Computed values

Task: estimate the r2SCAN result for orthorhombic Y5Rh2Pt2 (space group Cmce).
Answer: reflectivity at 450 nm 50 %, reflectivity at 550 nm 49 %, reflectivity at 633 nm 55 % and reflectivity at 650 nm 56 %

Q: What does r2SCAN give for CrRh6Zn5 (space group Cmmm)?
A: The DOS(E_F) is 0.46 per eV per atom.